BaTl₂S₂ (space group R-3m) by HSE06 -> computed band gap 2.27 eV
LiSi₅ (space group P-3m1) by HSE06 -> computed band gap 0.59 eV
Dy₄B₇N₇Cl₁₂ (space group P3) by HSE06 (remark: 4f levels left out) -> computed band gap 3.62 eV
ZnLi₂F₄ (space group C2/m) by HSE06 -> computed band gap 7.55 eV
TaHg₂LiF₈ (space group C2/c) by HSE06 -> computed band gap 4.95 eV
PdKRbTe₂ (space group Pmmn) by HSE06 -> computed band gap 1.00 eV
Bi₄Pd₄Zr₃ (space group Amm2) by r2SCAN+rVV10 -> computed band gap 0.32 eV
MoCdTeO₆ (space group P-42₁m) by G0W0 with spin-orbit coupling -> computed band gap 4.96 eV [experimental value: band gap = 3.59 eV (tetragonal)]
Na3AgBr4 (space group Pm-3m) by HSE06 -> computed band gap 2.69 eV
BeBaSiO₄ (space group P31c) by HSE06 -> computed band gap 6.39 eV
CdY₄Br₁₂ (space group C2/m) by HSE06 -> computed band gap 0.93 eV
CuSeCN (space group P63mc) by HSE06 -> computed band gap 3.07 eV
TaVO5 (space group Cmcm) by LDA -> computed band gap 2.26 eV
BaCdTi2O6 (space group R3) by r2SCAN -> computed band gap 3.00 eV
CeCs₂Br₆ (space group Fm-3m) by HSE06 -> computed band gap 2.61 eV
ICl₃ (space group P-1) by HSE06 -> computed band gap 2.58 eV
Hf₂O₅CF₂ (space group Amm2) by HSE06 -> computed band gap 6.21 eV
LaCaLiN₂ (space group P3m1) by r2SCAN+rVV10 -> computed band gap 1.96 eV
AuHgPb (space group F-43m) by r2SCAN -> computed band gap 0.00 eV
NaP (space group P212121) by HSE06 -> computed band gap 1.55 eV
AuKCs (space group Pnma) by LDA -> computed band gap 0.00 eV
Na₂SiN₂ (space group Ibam) by r2SCAN -> computed band gap 2.88 eV
CoBaKH₆ (space group F-43m) by HSE06 -> computed band gap 4.29 eV
Ni₄ScP₂ (space group P4₂/mnm) by PBEsol -> computed band gap 0.00 eV